Simulation summary

rhombohedral In$_2$Ga$_2$STe$_3$(11$\bar{2}$0) (R3m), 6.2 Å thick film | HISS | ionization potential 5.1 eV
RbNaO (P4/nmm), (100) surface, 8.1 Å film | WC | ionization potential 2.0 eV
orthorhombic B$_2$NP(110) (Pmc2$_1$), 12.5 Å thick film | PBEsol+D3(BJ) | ionization potential 5.1 eV
ordered In$_{0.5}$Ga$_{0.5}$Te, two-dimensional crystal | HSE06 | ionization potential 5.7 eV
monoclinic Bi$_2$Sb$_2$Se$_3$Te$_3$ (P2/m), two-dimensional crystal, 1 ML | r²SCAN+D3(BJ) | ionization potential 5.5 eV
tetragonal KAuC$_2$(110) (P4/mmm), 12.0 Å thick film | PBEsol | ionization potential 4.9 eV
trigonal LaPtSbO$_6$(11$\bar{2}$0) (P312), 5.3 Å thick film | HSE06 | ionization potential 7.2 eV
Tl3In2I5 (C2/m), (100) surface, 14.0 Å film | HSE06 (remark: doubtful: the cells may differ in a second way, such as a distortion that only some of them made, so their differences needn't come from the stated change) | ionization potential 5.7 eV
monoclinic HfTeSe$_4$ (P2/m), two-dimensional crystal, thickness of 2 layers | HSE06+D3(BJ) | ionization potential 5.9 eV
(010) Al3 Ga1 In1 Sb5 surface (Imm2), 6.6 Å film | r2SCAN | ionization potential 4.9 eV
rhombohedral LuH$_2$Br (R$\bar{3}$m), two-dimensional crystal, thickness of 2 layers | rVV10 | ionization potential 5.0 eV
monoclinic Hf$_2$SnSe$_6$ (C2/m), two-dimensional crystal, thickness of 2 layers | optB88-vdW | ionization potential 6.1 eV
monoclinic Cd$_2$ZnSeTe$_2$(010) (Cm), 6.6 Å thick film | r2SCAN | ionization potential 5.6 eV
rhombohedral MgPb$_3$S$_2$Se$_2$(11$\bar{2}$0) (R3m), 8.2 Å thick film | r2SCAN | ionization potential 5.0 eV
tetragonal ordered Cd$_{0.5}$Hg$_{0.5}$S(110) (I$\bar{4}$2d), 8.3 Å thick film | r²SCAN+SOC | ionization potential 6.0 eV
orthorhombic Cd$_3$Zn$_2$S$_2$Te$_3$(100) (Imm2), 4.3 Å thick film | LDA | ionization potential 5.3 eV
orthorhombic RbTlAu$_2$I$_4$(010) (I222), 12.8 Å thick film | r²SCAN+rVV10 | ionization potential 6.0 eV
tetragonal ordered Ga$_{0.5}$Al$_{0.5}$Bi(110) (I$\bar{4}$2d), 4.5 Å thick film | MS-B86bl | ionization potential 4.5 eV
tetragonal CdSn$_2$Te$_3$(100) (I4/mmm), 8.8 Å thick film | r2SCAN | ionization potential 4.7 eV
triclinic In$_2$Al$_2$AsSb$_3$(010) (P1), 4.4 Å thick film | optPBE-vdW | ionization potential 5.2 eV
tetragonal In$_4$AlP$_4$As(100) (I$\bar{4}$m2), 8.3 Å thick film | optPBE-vdW | ionization potential 5.3 eV
rhombohedral MgHg$_2$ZnTe$_4$(11$\bar{2}$0) (R3m), 11.3 Å thick film | r2SCAN | ionization potential 5.3 eV
tetragonal MgAg$_2$TiS$_4$(100) (I$\bar{4}$), 8.5 Å thick film | r2SCAN | ionization potential 6.2 eV
GaAl4N5 (Immm), (001) surface, 7.2 Å film | LAK | ionization potential 4.7 eV
orthorhombic Y$_3$Sc$_2$InN$_6$(010) (Cmmm), 14.2 Å thick film | LDA | ionization potential 3.4 eV
orthorhombic ordered Cd$_{0.5}$Zn$_{0.5}$S(110) (Pmn2$_1$), 10.2 Å thick film | rev-vdW-DF2 | ionization potential 6.0 eV
tetragonal RbAgC$_2$(110) (P4/mmm), 15.8 Å thick film | r²SCAN+rVV10 | ionization potential 5.1 eV
monoclinic ordered WS$_{1.5}$Te$_{0.5}$ (C2/m), two-dimensional crystal, thickness of 2 layers | r²SCAN+D3(BJ) | ionization potential 4.4 eV
hexagonal BaPdO$_3$(11$\bar{2}$0) (P6$_3$mc), 11.3 Å thick film | r2SCAN | ionization potential 5.0 eV
hexagonal ScGaO$_3$(10$\bar{1}$0) (P6$_3$/mmc), 5.7 Å thick film | r²SCAN+rVV10 | ionization potential 6.0 eV
Tl2HgSe2 (Pbam), (010) surface, 22.8 Å film | HISS | ionization potential 5.7 eV
trigonal AlSiCN(11$\bar{2}$0) (P3m1), 6.2 Å thick film | r2SCAN | ionization potential 5.3 eV